r²SCAN+rVV10 run on UV2O8 (space group C2/m) finished: theoretical band gap = 1.6 eV
DFT-r2SCAN run on CaZnTi2O6 (space group P42/nmc) finished: theoretical band gap = 2.3 eV
DFT-HSE06 run on Ca2(CN2)F2 (space group C2/m) finished: theoretical band gap = 5.1 eV
DFT-r2SCAN run on cubic perovskite caesium magnesium fluoride finished: theoretical band gap = 8.0 eV
DFT-r2SCAN run on LiZrIn2 (space group Cmmm) finished: theoretical band gap = 0.0 eV
r²SCAN+rVV10 run on NbS2Cl2 (space group C2/c) finished: theoretical band gap = 1.8 eV; vs lab value: NbS2Cl2 (C2/m): band gap = 1.89 eV (single crystal, 298 K, indirect, optical absorption)
r²SCAN+rVV10 run on CsCl3 (space group Pnma) finished: theoretical band gap = 2.8 eV
DFT-r2SCAN run on Li7N2H (space group R-3m) finished: theoretical band gap = 1.2 eV
DFT-HSE06 run on Li2AgF3 (space group P-3m1) finished: theoretical band gap = 3.9 eV
r²SCAN+rVV10 run on CdBr2F8 (space group P4/mcc) finished: theoretical band gap = 2.8 eV
DFT-HSE06 run on TlBiSe2 (space group R-3m) finished: theoretical band gap = 0.5 eV
DFT-r2SCAN run on KCuMnS2 (space group I-4m2) finished: theoretical band gap = 2.1 eV
HSE06 with spin-orbit coupling run on AgInGeSe4 (space group I-4) finished: theoretical band gap = 1.9 eV; vs lab value: AgInGeSe4 (tetragonal): band gap = 1.58 eV
DFT-r2SCAN run on In7Ga3Sn (space group I4mm) finished: theoretical band gap = 0.0 eV
DFT-HSE06 run on Mg7H12F2 (space group P2/m) finished: theoretical band gap = 5.0 eV
DFT-HSE06 run on arsenopyrite-type RuSbTe (space group P21/c) finished: theoretical band gap = 1.1 eV; vs lab value: band gap = 0.5 eV
DFT-r2SCAN run on YPaPoO6 (space group Cmcm) finished: theoretical band gap = 2.5 eV
evGW0 run on TlLaCd3Se5 (space group P3m1) finished: theoretical band gap = 1.7 eV
an optimally tuned hybrid run on KP2N3F2 (space group Pnc2) finished: theoretical band gap = 7.9 eV
DFT-HSE06 run on Cs2RbGaF6 (space group Fm-3m) finished: theoretical band gap = 8.5 eV
DFT-HSE06 run on hexagonal Y2O2S (space group P-3m1) finished: theoretical band gap = 4.1 eV; vs lab value: band gap = 4.7 eV
DFT-r2SCAN run on LuAlF6 (space group P21/c) finished: theoretical band gap = 7.6 eV
DFT-r2SCAN run on RbSrBiO3 (space group P63) finished: theoretical band gap = 4.1 eV
DFT-HSE06 run on lithium calcium orthosilicate (Li2CaSiO4) (space group Cm) finished: theoretical band gap = 7.0 eV